Q: What does HSE06 give for a C vacancy near the interface of SiO2 on 4H-SiC(11-20) (0.8 Å into the 4H-SiC from interface 2, at a site bonded to 1 O + 3 Si) (remark: one site in one model; the defect moves or rebonds away from this site; includes a wider rearrangement of the stack; a charge may be bound only by the small cell; an unsure charge correction; this method missed its lab check; includes rebonding)?
A: The mass-weighted displacement ΔQ between the charge states (0/-3) is 15.3 amu^½ Å.

Q: What does HSE06 give for Au on Si's site in α-quartz SiO2 (P3221) (net spin 1 μB at charge 0 and 0 μB at charge -1)?
A: The mass-weighted displacement ΔQ between the charge states (0/-1) is 2.58 amu^½ Å and the largest displacement of an atom between the charge states (0/-1) is 0.18 Å.

Task: estimate the HSE06 result for a carbon interstitial defect (C_i) in beta-Ga2O3 (total spin moment of 1 μB in the +1 charge state and 0 μB in the 0 charge state, with a metastable structure in the +1 charge state) (remark: one charge is never the lowest (negative U)).
Answer: mass-weighted displacement ΔQ between the charge states (+1/0) 2.34 amu^½ Å and largest displacement of an atom between the charge states (+1/0) 0.18 Å

Task: estimate the r2SCAN result for Hf on In's site next to a vacancy of O in InGaZnO4 (P2/m) (with its cations ordered, on the In site with 6 O neighbours at a mean 2.19 Å and the O site with 1 Ga + 3 In neighbours at a mean 2.15 Å, net spin 0 μB at charge +3 and 1 μB at charge +2) (remark: one charge is never the lowest (negative U); the pair isn't bound at some charges).
Answer: mass-weighted displacement ΔQ between the charge states (+3/+2) 3.92 amu^½ Å and largest displacement of an atom between the charge states (+3/+2) 0.19 Å

Q: What does HISS give for a molybdenum interstitial defect (Mo_i) in wurtzite GaN (total spin moment of 2 μB in the +4 charge state and 3 μB in the +3 charge state, with a metastable structure in the +4 charge state) (remark: an unsure charge correction)?
A: The mass-weighted displacement ΔQ between the charge states (+4/+3) is 2.49 amu^½ Å and the largest displacement of an atom between the charge states (+4/+3) is 0.15 Å.

Q: What does HSE06 give for palladium replacing silicon (PdSi) in beta-Si3N4 (P63/m) (spin magnetic moments of 1 and 0 μB in charge states -3 and -4, respectively) (remark: an unsure charge correction)?
A: The mass-weighted displacement ΔQ between the charge states (-3/-4) is 3.72 amu^½ Å and the largest displacement of an atom between the charge states (-3/-4) is 0.32 Å.

Q: What does HISS give for magnesium replacing hafnium (MgHf) in monoclinic HfO2 (spin magnetic moments of 2 and 1 μB in charge states +2 and +1, respectively) (remark: the same atoms are lower as another defect)?
A: The mass-weighted displacement ΔQ between the charge states (+2/+1) is 3.59 amu^½ Å and the largest displacement of an atom between the charge states (+2/+1) is 0.16 Å.

Task: estimate the HSE06 result for interstitial O near the interface of amorphous Al2O3 on amorphous InGaZnO4 (2.3 Å into the amorphous InGaZnO4 from interface 1, bonded to 2 O at charge +2, bonded to 2 Ga + 1 Zn at charge -2) (remark: one site in one model; the glass itself may hold the carrier; includes a wider rearrangement of the stack; the defect moves or rebonds away from this site; not converged with the cell's size; this method missed its lab check; includes rebonding).
Answer: mass-weighted displacement ΔQ between the charge states (0/-2) 10.2 amu^½ Å

Task: estimate the HISS result for interstitial Co in α-Al2O3 (R-3c) (net spin 0 μB at charge +3 and 1 μB at charge +2, in a metastable form at charge +2).
Answer: mass-weighted displacement ΔQ between the charge states (+3/+2) 1.38 amu^½ Å and largest displacement of an atom between the charge states (+3/+2) 0.16 Å

Task: estimate the r2SCAN result for a native silicon interstitial (Si_i) in 4H-SiC (spin magnetic moments of 1 and 0 μB in charge states +3 and +2, respectively) (remark: one charge is never the lowest (negative U)).
Answer: mass-weighted displacement ΔQ between the charge states (+3/+2) 0.68 amu^½ Å and largest displacement of an atom between the charge states (+3/+2) 0.05 Å

Task: estimate the DD-r2SCAN result for a tin substitutional neighboring a hydrogen interstitial defect (Sn_Si–H_i) in Si-I (total spin moment of 0 μB in the +1 charge state and 1 μB in the 0 charge state, with a metastable structure in the +1 charge state) (remark: one charge is never the lowest (negative U)).
Answer: mass-weighted displacement ΔQ between the charge states (+1/0) 1.74 amu^½ Å and largest displacement of an atom between the charge states (+1/0) 0.14 Å

Task: estimate the HISS result for Ru on Zr's site in monoclinic ZrO2 (P21/c) (net spin 3 μB at charge +1 and 2 μB at charge 0).
Answer: mass-weighted displacement ΔQ between the charge states (+1/0) 1.51 amu^½ Å and largest displacement of an atom between the charge states (+1/0) 0.14 Å

Task: estimate the HISS result for a hafnium vacancy (VHf) in zircon-type HfSiO4 (spin magnetic moments of 1 and 0 μB in charge states -3 and -4, respectively) (remark: one charge is never the lowest (negative U)).
Answer: mass-weighted displacement ΔQ between the charge states (-3/-4) 2.70 amu^½ Å and largest displacement of an atom between the charge states (-3/-4) 0.18 Å

Q: What does HSE06 give for phosphorus replacing oxygen (PO) in rock-salt MgO (spin magnetic moments of 0 and 1 μB in charge states +3 and +2, respectively) (remark: it has rearranged away from the named sites; one charge is never the lowest (negative U))?
A: The mass-weighted displacement ΔQ between the charge states (+3/+2) is 8.99 amu^½ Å and the largest displacement of an atom between the charge states (+3/+2) is 1.13 Å.

Task: estimate the DD-r2SCAN result for N on Al's site in wurtzite AlN (P63mc) (net spin 0 μB at charge 0 and 1 μB at charge -1, in a metastable form at charge 0).
Answer: mass-weighted displacement ΔQ between the charge states (0/-1) 2.07 amu^½ Å and largest displacement of an atom between the charge states (0/-1) 0.30 Å

Task: estimate the DD-r2SCAN result for an oxygen vacancy (VO) in hexagonal La2O3 (P-3m1) (O site with La coordination number 6 and average bond distance 2.73 Å, supercell moment 1 μB for charge +1, 0 μB for charge 0).
Answer: mass-weighted displacement ΔQ between the charge states (+1/0) 2.06 amu^½ Å and largest displacement of an atom between the charge states (+1/0) 0.08 Å